Simulation summary

## GaSc2Te(0 1 0) in Cmcm
the study of adsorption in HSE06+D4 (starting from r2SCAN's structures) results
E_ads(O) from HSE06+D4: 0.24 eV

## In2ZnGeN4(0 1 0) in Pna21
the study of adsorption in HSE06+D4 (starting from r2SCAN's structures) results
E_ads(O) from HSE06+D4: 2.12 eV
E_ads(S) from HSE06+D4: -0.58 eV
HSE06+D4 adsorption energy difference (O minus S): 2.69 eV

## AlSi4C4N(0 1 0) in Cmc21
the study of adsorption in HSE06+D4 (starting from r2SCAN's structures) results
E_ads(O) from HSE06+D4: 0.22 eV
E_ads(S) from HSE06+D4: -1.20 eV
HSE06+D4 adsorption energy difference (O minus S): 1.42 eV

## Ba2C3(0 0 1) in C2/m, slab: large
the study of adsorption in HSE06+D4 (starting from r2SCAN's structures) results
E_ads(O) from HSE06+D4: 0.07 eV
E_ads(S) from HSE06+D4: -1.86 eV
HSE06+D4 adsorption energy difference (O minus S): 1.93 eV

## In2Cd2Te5(4 0 -3) in C2
the study of adsorption in HSE06+D4 (starting from r2SCAN+rVV10's structures) results
E_ads(O) from HSE06+D4: 1.88 eV
E_ads(S) from HSE06+D4: 0.27 eV
HSE06+D4 adsorption energy difference (O minus S): 1.61 eV

## rock-salt SrTe in Fm-3m, (100) surface
the study of adsorption in HSE06+D4 (starting from r2SCAN+rVV10's structures) results
E_ads(O) from HSE06+D4: 1.40 eV
E_ads(S) from HSE06+D4: 0.26 eV
HSE06+D4 adsorption energy difference (O minus S): 1.14 eV

## Sn2YGe(0 1 0) in Cmcm
the study of adsorption in HSE06+D4 (starting from r2SCAN's structures) results
E_ads(O) from HSE06+D4: 0.74 eV

## AgCuSe in Cmcm, (102) surface
the study of adsorption in HSE06+D4 (starting from r2SCAN's structures) results
E_ads(O) from HSE06+D4: 2.56 eV
E_ads(S) from HSE06+D4: 0.39 eV
HSE06+D4 adsorption energy difference (O minus S): 2.17 eV

## Au7Hf2Y(1 0 0) in Pmmn
the study of adsorption in HSE06+D4 (starting from r2SCAN's structures) results
E_ads(O) from HSE06+D4: -0.66 eV

## In3GaSb4 in P-43m, (100) surface
the study of adsorption in HSE06+D4 (starting from r2SCAN+rVV10's structures) results
E_ads(O) from HSE06+D4: 0.99 eV
E_ads(S) from HSE06+D4: -0.24 eV
HSE06+D4 adsorption energy difference (O minus S): 1.24 eV

## Hg2Ta3Sc2C4(0001) in P-3m1
the study of adsorption in HSE06+D4 (starting from r2SCAN's structures) results
E_ads(O) from HSE06+D4: 1.68 eV

## caesium graphite(0 1 0) in Cmmm
the study of adsorption in HSE06+D4 (starting from r2SCAN's structures) results
E_ads(O) from HSE06+D4: 1.02 eV

## Sr4Ba2C9(0 0 1) in C2/m
the study of adsorption in HSE06+D4 (starting from r2SCAN's structures) results
E_ads(O) from HSE06+D4: 0.11 eV
E_ads(S) from HSE06+D4: -1.92 eV
HSE06+D4 adsorption energy difference (O minus S): 2.03 eV

## Ti4GaSe4S4(1 0 0) in F-43m
the study of adsorption in HSE06+D4 (starting from r2SCAN's structures) results
E_ads(O) from HSE06+D4: 0.46 eV
E_ads of CO (HSE06+D4): -0.70 eV
HSE06+D4 adsorption energy difference ΔE_O* − ΔE_CO*: 1.16 eV

## Sc2SiSb in Cmcm, (010) surface
the study of adsorption in HSE06+D4 (starting from r2SCAN's structures) results
E_ads(O) from HSE06+D4: -0.11 eV

## AlPdCaSi2(1 1 2) in I-4m2
the study of adsorption in HSE06+D4 (starting from r2SCAN's structures) results
E_ads(O) from HSE06+D4: -1.48 eV